r2SCAN predicts that BaPdPt2In4 (space group R-3m) has a DOS at the Fermi level (SOC included) of 0.33 per eV per atom.
r2SCAN gives EuZr(BO3)2 (space group R-3) an average Bader charge of Eu of 1.70 e, an average Bader charge of Zr of 2.75 e, an average Bader charge of B of 2.42 e and an average Bader charge of O of -1.55 e.
r2SCAN gives FeY₃C₃ (space group Cmcm) a maximum sphere-projected spin moment of 1.52 μB.
r2SCAN predicts that SrZn2Al (space group Pnma) has a reflectance dip wavelength of 740 nm and a dip reflectance of 54 %.